First-principles data

DFT (r2SCAN) gives a Zn atom (bonded to 4 O; 1.94 Å from the defect) at an O vacancy (charge +2; the missing O was bonded to 2 In and 2 Zn; nearest metals Zn at 1.6 Å, Zn at 1.9 Å, In at 2.5 Å, In at 2.6 Å and Ga at 3.0 Å) in a-InGaZnO4 cooled at a rate of 270 × 10¹² K/s (remark: such values missed their lab check; a learned potential made the glass; includes a lasting rearrangement of the glass) a ⁶⁷Zn quadrupolar coupling constant C_Q of 20.9 MHz and a quadrupolar asymmetry of 0.70.